| compound | symmetry | system | theory | remark | energy of substitution [eV] |
|---|---|---|---|---|---|
| ordered GaTe$_{0.5}$Se$_{0.5}$ | P6$_{3}$mc | Sb incorporated on the Te sublattice, under +0.8% of biaxial strain in the (0001) plane, 1 in 8 | PET-OMat-S (machine-learned potential) | doubtful: it includes the strain energy of another functional's geometry | 1.17 |
| PbSe2 | I4/mcm | Zr substituting for Pb, 1 in 8 | SCAN+rVV10 | doubtful | -1.60 |
| MoP2 | Cmc21 | Cd substituting for Mo, 1 in 12 | r²SCAN | - | 4.29 |
| SrPtAl$_{6}$ | P4/mmm | Cu incorporated on the Pt sublattice, 1 in 4 | LDA | doubtful: it includes the strain energy of another functional's geometry | 2.28 |
| TiVMo$_{6}$ | P4/mmm | Zr incorporated on the vanadium sublattice, 1 in 4 | r2SCAN+D3(BJ)-ATM | - | 0.73 |
| W2As3 | C2/m | Co substituting for W (6-fold site), 1 in 12 | HSE06 | doubtful: it includes the strain energy of another functional's geometry | 0.83 |
| CrCuAl$_{2}$ | P4/mmm | Ti incorporated on the Cr sublattice, 1 in 8 | PBEsol | - | -0.85 |
| Zr$_{6}$In$_{2}$N | Fm$\bar{3}$m | O incorporated on the N sublattice, 1 in 4 | r2SCAN+D3(BJ)-ATM | - | -1.97 |
| NbPt$_{5}$Pd$_{2}$ | I4/mmm | Ta incorporated on the Nb sublattice, 1 in 5 | PBEsol | - | -0.27 |
| ordered In$_{0.8}$Al$_{0.2}$Sb | I$\bar{4}$ | Ti incorporated on the Al sublattice, 1 in 4 | optB88-vdW | doubtful: it includes the strain energy of another functional's geometry | 0.94 |
| Mg$_{2}$SnSiP$_{4}$ | I$\bar{4}$ | Ga incorporated on the Sn sublattice, 1 in 8 | PBEsol | - | 0.46 |
| AuInSn | P4$_{2}$/mmc | Mg incorporated on the Sn sublattice, 1 in 8 | r2SCAN-L | doubtful: it includes the strain energy of another functional's geometry | -0.79 |
| monoclinic As$_{2}$Te$_{3}$ | - | B incorporated on the Te sublattice (site 3 of 3), 1 in 18 | rVV10 | doubtful | 2.71 |
| Mg2Rh | I4/mcm | Ag substituting for Mg, 1 in 16 | HSE06 | - | 1.10 |
| A15 V$_{3}$Sb | - | Pb incorporated on the Sb sublattice, 1 in 8 | r2SCAN+SOC | doubtful: it includes the strain energy of another functional's geometry | 1.69 |
| Sn2Mo2S7Te | Cm | W substituting for Mo, 1 in 6 | PET-OMat-S (machine-learned potential) | - | 0.13 |